Computed values

We ran DFT-PBEsol on NiAlGe (F-43m) (+2.4% uniaxial strain along [110]) and found that its DOS near EF (about ±0.2 eV) is 0.344 states/eV per atom, its average band velocity magnitude at EF is 8.709 10⁵ m/s, its strain-induced change in total energy is 4.133 meV atom⁻¹ and its uniaxial tensile stress (negative in compression) is 3.832 GPa.

When tetragonal Pd₂CoAu (P4/mmm) is calculated with DFT-PBEsol, the volume is 14.2 A^3/atom.

We ran HSE12s on triclinic Cs₃KAg₄O₄ (P1) and found that its calculated minimum direct band gap is 2.675 eV.

When TaWRu (Amm2) is calculated with DFT-PBEsol, the DOS near EF (about ±0.2 eV) is 0.821 states/eV per atom, the Voigt–Reuss–Hill shear modulus is 112.4 GPa, the VRH Young's modulus is 296.9 GPa, the free-carrier plasma energy averaged over all directions is 4.322 eV, the directionally averaged resistivity–mean free path product is 9.811 10⁻¹⁶ Ω m² and the Poisson's ratio from the Hill-averaged bulk and shear moduli is 0.321.

We ran DFT-PBEsol on tetragonal Ta₄N₃ (I4/mmm) and found that its wavenumber of the lowest-lying optical phonon at the Brillouin zone centre (negative if imaginary) is 78.01 cm^-1.

When hexagonal SrInSn (P6₃mc) is calculated with DFT (r2SCAN), the wavenumber of the lowest-lying optical phonon at the Brillouin zone centre (negative if imaginary) is 49.40 cm^-1.

We ran DFT-PBEsol on cubic Zn₂Si (Fm-3m) (-2% equibiaxial strain in (001)) and found that its wavenumber of the lowest-lying optical phonon at the Brillouin zone centre (negative if imaginary) is 131.5 cm^-1.

When BaTiP2O8 (P-3m1) is calculated with BEEF-vdW, the wavenumber of the lowest-lying optical phonon at the Brillouin zone centre (negative if imaginary) is -91.10 cm^-1.

When tetragonal Ga₂AlP₂Bi (I-4m2) is calculated with DFT-PBEsol, the Voigt–Reuss–Hill shear modulus is 32.73 GPa, the VRH Young's modulus is 84.29 GPa, the elastic stiffness coefficient c11 is 116.4 GPa, the elastic stiffness coefficient c12 is 36.96 GPa, the elastic stiffness coefficient c13 is 48.68 GPa and the elastic stiffness coefficient c33 is 94.41 GPa.

When Cs3TeO4H (P-43m) is calculated with AM05 (remark: doubtful), the static dielectric constant ε0 is 7.8.

When monoclinic WO₃ (P2₁/c) (uniaxial [100] strain of -3%) is calculated with DFT-PBEsol, the wavenumber of the lowest-lying optical phonon at the Brillouin zone centre (negative if imaginary) is 33.74 cm^-1.

We ran DFT-PBEsol on cubic Rb₂AgAlI₆ (Fm-3m) and found that its ΔEf is -1.04 eV per atom.